Simulation summary

We ran RPBE//rev-vdW-DF2 on Al-precovered Mo(321) (5.4 Al per nm²) with adsorbed MoO₂Cl₂ (simulation cell of 1.11 nm² in the surface plane) (remark: the same calculation in rev-vdW-DF2 missed its lab check on clean surfaces; it may split as it lands; an adsorbed state may be short-lived) and found that its ΔΔE_ads vs. clean surface (positive = weaker binding) is 1.02 eV.

We ran PBEsol on r²SCAN geometries on titanium on a zirconium site at a coherent twin boundary on (111) passing through the cation plane in ZrN (#225) (remark: not checked against measurements) and found that its E_seg at the site nearest the fault plane, negative for binding is 0.251 eV and its ΔE_seg (most favorable site near the fault, negative = segregation favored) is 0.038 eV.

When NiSi₂ by thermal atomic layer deposition, Ni(EtCp)2, SiH₃N(CH₃)₂ (AB sequence), on Si-terminated NiSi₂(111) (doses: 10 Pa for 2 s then 100 Pa for 10 s, with 5 s purges) is calculated with a mean-field microkinetic model on optB88-vdW//rev-vdW-DF2 (worse than guessing on published processes) (remark: this model missed its lab check; growth from the precursor alone may be false; the model has no sink for the precursor's carbon, so any that stays limits growth; saturation is unsure, as dense layers rebuild the surface; unlimited, CVD-like growth from an endless supply of gas, with solid C favoured; the amount may depend on the film's assumed reach), the net growth per cycle (GPC) of Ni at 300 °C is 260 atoms/nm² and the net growth per cycle (GPC) of Si at 300 °C is 510 atoms/nm².

When the recoil ejection of N from the surface of unsupported monolayer h-BN (single recoil event of 20.66 eV, outermost N knocked outward at 0° to the surface normal, 3 N-B bonds to the substrate, 4.06 nm² supercell at 0 K) is calculated with r²SCAN molecular dynamics, the instantaneous E_k of N in the surface-normal direction at 3.23 fs is 19.25 eV, the instantaneous E_k of N in the surface-normal direction at 6.7 fs is 14.93 eV, the instantaneous E_k of N in the surface-normal direction at 10.05 fs is 10.54 eV, the instantaneous E_k of N in the surface-normal direction at 15.08 fs is 6.01 eV, the instantaneous E_k of N in the surface-normal direction at 21.88 fs is 3.05 eV and the instantaneous E_k of N in the surface-normal direction at 29.51 fs is 2.09 eV.

When a Ga atom (neighbours O at 1.82, 1.91, 1.94 and 2.03 Å; H at 1.62 Å; nearest metal Ga at 2.99 Å; 1.62 Å from the defect) at interstitial H (charge -1; as H on metal; nearest metals Ga at 1.6 Å, In at 2.0 Å, Ga at 2.7 Å, In at 2.7 Å and Ga at 3.3 Å) in amorphous indium gallium oxide with an atomic In:Ga ratio of 1:1 is calculated with LAK ΔSCF on r²SCAN geometries (remark: not checked against measurements; a learned potential made the glass; usually not the lowest form at this charge; without the cell's charged background, about 0.2 eV higher per unit of positive charge), the Ga 2p XPS binding energy shift vs. the mean over Ga atoms in the defect-free film is -0.36 eV.

When S on N's site next to Zn on Al's site in wurtzite AlN (P63mc) (charge +1, spin 1/2, about Cs symmetry, nucleus: S with 3 Al at 2.19 to 2.27 Å and 1 Zn at 2.23 Å, part of the defect, 3.22 Å from the atom with the most spin) is calculated with r²SCAN on HSE06 geometries, the quadrupole coupling constant (QCC) eQV_zz/h for sulfur-33 is -3.26 MHz and the net unpaired spin inside the atomic Voronoi polyhedron is 0.037 electrons.

When an O atom (bonded to 1 In and 3 Ga; 2.82 Å from the defect) at an O vacancy (charge 0; the missing O was bonded to 2 In and 2 Ga; nearest metals In at 1.8 Å, Ga at 2.1 Å, Ga at 2.1 Å, In at 2.6 Å and Ga at 3.3 Å) in amorphous indium gallium oxide with an atomic In:Ga ratio of 1:2 is calculated with DFT (r2SCAN) (remark: not checked against measurements; a learned potential made the glass; with the core hole its sign may differ), the initial-state contribution to the O 1s binding energy shift from the average over O atoms in the defect-free film is 0.12 eV and the initial-state oxygen 1s core-electron binding energy minus that of the same atom without the defect is 0.01 eV.

When the complex formed by aluminum substituting for lanthanum and yttrium substituting for lanthanum in A-type La₂O₃ (charge +1, spin 1/2, about C1 symmetry, nucleus: La with 7 O at 2.35 to 2.69 Å, 2.6 Å from the atom with the most spin) is calculated with PBEsol on HSE06 geometries (remark: a lower, rearranged state exists), the net unpaired spin inside the atomic Voronoi polyhedron is -0.002 electrons.

We ran TASK on r²SCAN+rVV10 geometries on 2H-MoS₂:Cl (P63/mmc, [Cl] = 7.7×10²⁰ cm⁻³, 2.08% of S sites) (bulk layered, fixed cell of the undoped crystal (r2SCAN+rVV10), periodic neutral dopants, mirror-only m site, SOC excluded) (remark: not checked against measurements; another form is close in energy, and other methods may prefer it; other states lie between the host-like edges; the band edge that is followed isn't the host's outermost in this method) and found that its calculated change in E_g with doping (host-like valence edge to host-like conduction edge) is 0.002 eV.

When gaseous IrCp(cod) (name: (1,5-cyclooctadiene)(cyclopentadienyl)iridium) is calculated with binary-encounter-Bethe (BEB) theory on G0W0 levels//ωB97X-D3(BJ) (remark: not checked against measurements), the total electron impact ionisation cross-section at 50 eV is 41.7 Å², the total electron impact ionisation cross-section at 70 eV is 43.2 Å², the total electron impact ionisation cross-section at 100 eV is 41.5 Å², the total electron impact ionisation cross-section at 200 eV is 32.4 Å², the total electron impact ionisation cross-section at 500 eV is 18.8 Å² and the total electron impact ionisation cross-section at 1000 eV is 11.3 Å².

When an In atom (bonded to 6 O; 3.67 Å from the defect) at an O vacancy (charge +2; the missing O was bonded to 2 In and 2 Zn; nearest metals Zn at 2.1 Å, In at 2.4 Å, Zn at 2.5 Å, In at 2.7 Å and In at 3.2 Å) in amorphous indium zinc oxide with an atomic In:Zn ratio of 2:1 is calculated with DFT (r2SCAN) (remark: not checked against measurements; a learned potential made the glass; without the cell's charged background, about 0.2 eV higher per unit of positive charge; with the core hole its sign may differ), the initial-state contribution to the In 1s binding energy shift from the average over In atoms in the defect-free film is -0.28 eV and the initial-state indium 1s core-electron binding energy minus that of the same atom without the defect is 0.07 eV.

We ran HISS on O interstitial near the Si(001) interface with HfSiO₄ (0.8 Å into the Si from interface 2, the lower (001) face of Si against HfSiO4, bonded to 2 Si at charge 0, bonded to 1 Hf + 1 Si at charge -2) (remark: one site in one model; one charge is only metastable; its depth differs with its charge; the same calculation in HSE06 missed its lab check) and found that its trap energy E_T − E_V for the 0/-1 transition, referenced to the Si valence band is 2.85 eV.

We ran r²SCAN-D4//rev-vdW-DF2 on the sublimation Ga2(C2H6NO)2(Et)4(s) → Ga2(C2H6NO)2(Et)4(g) (C2H6NO has SMILES NCC[O-]) (molecular crystal, space group P21/c, Z = 2 in the primitive cell, hypothetical structure based on the Al analogue) (remark: the same calculation in rev-vdW-DF2 missed its lab check on differences between like compounds; the molecule's bonding changes as it leaves the crystal) and found that its static-lattice sublimation energy is 122.0 kJ/mol, its heat of sublimation at 298 K is 117.8 kJ/mol and its D4 contribution to ΔE_sub (static) is 72.9 kJ/mol.

When a vacancy of P in zinc-blende GaP (F-43m) (net spin 0 μB at charge +3 and 1 μB at charge +2) is calculated with DFT (r2SCAN) (remark: one charge is never the lowest (negative U); one charge would lose its carrier to a band; this method missed its lab check), the transition level ε(3+/2+) measured from the VBM is -0.06 eV and the transition level ε(3+/2+) measured down from the CBM is 1.91 eV.

We ran r²SCAN+rVV10 on a surface O atom (bonded to 2 Zr, and to Si of the adsorbate; 0.1 Å above the adsorbate-free surface's top heavy atom) beside reacted SiMe3Cl (split into C3H9Si (on O) and Cl (on Zr)) on bare, unpassivated (001) surface of the monoclinic polymorph of ZrO₂ (surface coverage 0.93 nm⁻²) (remark: the surface is metastable, as it has a lower form; other products may be lower) and found that its minimum O–Zr bond length is 2.09 Å, its longest O–Zr bond is 2.29 Å and its bond length between surface O and adsorbate Si is 1.69 Å.

We ran ωB97M-V/SMD//B3LYP-D4 on the TS3 structure on the aqueous-phase pathway for Ge–Si scission of GeH(SiH₃)F-SiH₃ (a molecular model of SiGe) by the OH⁻ anion (3 further explicit waters, etchant at 1 mol/L, associative path; at this point: H transfer) and found that its intrinsic atomic orbital (IAO) charge of the departing silicon is -0.04 e.

We ran DFT (r2SCAN) on antipolar orthorhombic (Pbca) HfO₂ doped with 6.25 cat.% Y, charge-compensated by oxygen vacancies on 1.56% of the O sites (-1% biaxial strain relative to the polar phase's (111) plane, lowest-energy orientation for this phase, one Hf₃₀Y₂O₆₃ SQS cell) (remark: not checked against measurements) and found that its relative energy with respect to the ferroelectric Pca2_1 film is -13.0 meV per formula unit.

We ran harmonic transition-state theory on RPBE//rev-vdW-DF2 on the reaction Ru(MeCp)2* + O* → Ru(cyclo[C(CH2)CHCHCHCH])(MeCp)* + OH* on Ru(0001) precovered with 7.5 O per nm² (simulation cell of 1.59 nm² in the surface plane) (remark: may be too fast, as any rise to the separated fragments isn't counted) and found that its log10 of the forward rate constant in site⁻¹ s⁻¹ at 200 °C and unit coverages is 0.5, its log10 of the forward rate constant in site⁻¹ s⁻¹ at 300 °C and unit coverages is 2.8 and its log10 of the forward rate constant in site⁻¹ s⁻¹ at 400 °C and unit coverages is 4.4.

When the complex formed by boron substituting for carbon and boron substituting for silicon in 3C-SiC (#216) (3C polytype, charge +1, spin 1/2, about Cs symmetry, nucleus: B with 3 Si at 1.93 to 1.99 Å, part of the defect and with the most spin) is calculated with hybrid DFT (HSE06) (remark: probably depends on the cell's size), the ¹¹B nuclear quadrupole coupling eQV_zz/h is 5.11 MHz, the quadrupole asymmetry parameter is 0.59, the net unpaired spin inside the atomic Voronoi polyhedron is 0.276 electrons, the l = 0 projected spin population in the atom's PAW sphere is 0.007 electrons and the site-projected net spin of p character (PAW sphere) is 0.167 electrons.

We ran DFT (r2SCAN) on B trapped at a vacancy of W in WN (Pm-3m) (B next to 3 N) (remark: not checked against measurements) and found that its interstitial B–vacancy binding energy without zero-point correction (positive = attractive) is 0.90 eV and its binding energy E_b between the vacancy and the B interstitial (zero-point vibrations included, positive if binding is favourable) is 0.90 eV.

When Ti(CH3CH(CH2)O)(CH3CH(CH3)O) adsorbed on Si/Ti-terminated Ti5Si3(0001) is calculated with rev-vdW-DF2 (remark: the program warned about an electronic state), the minimum adsorbate–surface Ti–Si distance is 2.56 Å, the shortest Ti-Ti bond length at the adsorbate/surface interface is 2.61 Å, the minimum adsorbate–surface C–Ti distance is 2.38 Å, the minimum adsorbate–surface H–Ti distance is 2.05 Å, the minimum adsorbate–surface O–Ti distance is 2.04 Å and the longest intra-adsorbate C-C bond length is 1.57 Å.

We ran ωB97M-V/SMD//B3LYP-D4 on the second reaction intermediate for cleavage of the Si–N bond in Si(NH₂)₂(OH)-NHSiH₃ (silicon nitride cluster model) by OH⁻ in aqueous solution (6 further explicit waters, etchant at 1 mol/L, associative path; at this point: adduct) and found that its Wiberg bond order (WBO) of the silicon–nitrogen bond to the leaving group is 0.70, its intrinsic atomic orbital (IAO) charge on the Si center is 1.75 e and its intrinsic atomic orbital (IAO) charge of the departing nitrogen is -1.17 e.

We ran r²SCAN-D4/SMD//B3LYP-D4 on the wet-etch step in which aqueous HF₂⁻ breaks the Ge-Si bond of the SiGe cluster model GeH₂F-SiH₃ (extra explicit waters: 3, etchant: 1 M, mechanism: associative) (remark: this method missed its lab check) and found that its free energy of the pre-reaction complex with respect to the isolated reactants at 25 °C is 12.7 kJ/mol, its relative free energy ΔG of the adduct IM1 at 25 °C (separated reactants taken as zero) is 14.3 kJ/mol, its relative free energy of the bond-cleaved second intermediate bearing a new group on its center (25 °C, sum of isolated reactants set to zero) is 145.2 kJ/mol and its ΔG_PC relative to isolated reactants (T = 25 °C) is -14.2 kJ/mol.

We ran rev-vdW-DF2 on r²SCAN+rVV10 geometries on the reaction Si-CH3 + H2S → Si-SH + CH4 of one molecule with one Si-CH3 bond in hydrogenated amorphous silicon-carbon alloy (a-SiC:H) with 42 at.% H (model composition Si₄₀C₄₄H₆₀) (minimum from a search over such bonds) (remark: the same calculation in r2SCAN+rVV10 missed its lab check on reaction energies; the glass is a bond-switching model) and found that its E(reacted glass) + E(gas-phase by-product) − E(pristine glass) − E(gas-phase reactant) is -0.94 eV.

We ran r²SCAN+rVV10 on the reaction N-H* + Ti(NMe2)4 → N-Ti(NMe2)3* + HNMe2 (first ligand exchange) on GaN(101̄0) with every surface Ga capped by one NH₂ and every surface N by one H (periodic cell with a 0.99 nm² cross section) (remark: not checked against measurements) and found that its binding energy of the reactant to the surface (negative if bound) is -0.91 eV, its ΔE_rxn (separated reactants → separated products) is -0.52 eV and its energy change on going from infinitely separated reactants to surface-bound products, before any desorb is -0.40 eV.

We ran hybrid DFT (HSE06) on Si on Hf's site next to a vacancy of O in HfZrO4 (Pc) (on the O site with 2 Hf + 1 Zr neighbours at a mean 2.11 Å, net spin 0 μB at charge +2 and 1 μB at charge +1) (remark: one charge is never the lowest (negative U); such energies were too low in their lab check) and found that its E_em^vert (e⁻ capture, initial q = +2) is 0.24 eV and its vertical electron photoionization energy of the defect in charge state +1 is 2.66 eV.

We ran DD-PBE0 on r²SCAN geometries on an extra Zn atom in amorphous Y2O3 (Fermi level at mid-gap) (remark: not checked against measurements; a learned potential made the glass) and found that its minimum-energy charge state q is 2 e.

When an O atom (bonded to 1 In and 2 Ga; 3.48 Å from the defect) at interstitial H (charge -1; as a hydroxyl; nearest metals Ga at 2.4 Å, In at 2.7 Å, Ga at 3.0 Å, Ga at 3.3 Å and Ga at 3.4 Å) in a-InGaZnO (In:Ga:Zn = 1:4:1) is calculated with DFT (r2SCAN) (remark: such values missed their lab check; a learned potential made the glass; metals trap two of the electrons, and in HSE06 such forms are almost never as stable as charge +1; includes a lasting rearrangement of the glass), the C_Q(¹⁷O) is 5.86 MHz and the η (EFG) is 0.50.

We ran r²SCAN molecular dynamics on one impact of a neutral 50 eV Ar atom on rearranged amorphous Al₂O₃ with F (θ = 0°, impact point 0.1 Å from the topmost atom, F, trajectory 0.07 Å from F sitting 1.3 Å above the top and 0.98 Å from top-level Al, T = 0 K, depth measured downward from the host's top atom, negative above it) (remark: one trajectory, not a mean; a learned potential made the glass) and found that its kinetic energy of the projectile at t = 38.6 fs is 2.76 eV, its kinetic energy of the projectile at t = 56.5 fs is 1.98 eV, its kinetic energy of the projectile at t = 107.3 fs is 1.14 eV, its kinetic energy of the projectile at t = 198 fs is 1.02 eV, its kinetic energy of the projectile at t = 278.7 fs is 1.15 eV and its kinetic energy of the projectile at t = 332.7 fs is 1.10 eV.

When a carbon-vacancy complex in Ge (at the measured lattice, charge -1, spin 1/2, about Cs symmetry, nucleus: Ge with 4 Ge at 2.44 to 2.45 Å, 6.43 Å from the atom with the most spin) is calculated with hybrid DFT (HSE06) (remark: sensitive to the k-mesh), the net unpaired spin inside the atomic Voronoi polyhedron is 0.009 electrons, the l = 0 projected spin population in the atom's PAW sphere is 0.001 electrons and the site-projected net spin of p character (PAW sphere) is 0.006 electrons.

We ran DFT-PBEsol on layered hexagonal ZnO co-doped with 16.7 cat% Na and 16.7 cat% Ga, held flat (zero stress, one Zn₃₂Na₈Ga₈O₄₈ special quasirandom structure (SQS)) (remark: not checked against measurements) and found that its energy referenced to the wurtzite polymorph is 75.5 meV per formula unit.

When carbon in an interstitial position in ordered Ga₀.₅Al₀.₅Sb (#115) (alloy with ordered site occupancies) is calculated with DD-RSH-CAM (remark: a charge may not be stable; a lower state may be missing; this method missed its lab check), the lowest value of q among the stable charge states is -2 e.